According to r2SCAN meta-GGA, TiNb2WN4 (space group #25) has a density of states within about 0.2 eV of the Fermi energy of 0.171 states/eV per atom.